First-principles data

r²SCAN+rVV10 run on ZrInCuSe₂S in P3̄m1 finished: formation energy from the elements = -0.88 eV per atom
DFT-PBEsol run on Zr₃As₂N₂ in P3̄m1 finished: formation energy from the elements = -1.22 eV per atom
DFT-PBEsol run on Ni₄La in R3̄m finished: formation energy from the elements = -0.26 eV per atom
DFT-PBEsol run on TiWRe2 in Fm-3m finished: formation energy from the elements = -0.34 eV per atom
DFT (r2SCAN) run on Cr₁₂V₉Nb₁₄Zr₂CsSi₆Te₂ in P6̄m2 finished: formation energy from the elements = -0.24 eV per atom
r²SCAN+rVV10 run on Ca2SnO2 in P4/nmm finished: formation energy from the elements = -2.47 eV per atom
r²SCAN+rVV10 run on SnCdLi₂Se₄ in I4̄2m finished: formation energy from the elements = -0.91 eV per atom
DFT (r2SCAN) run on RuZnLaSr₃O₈ in Amm2 finished: formation energy from the elements = -2.58 eV per atom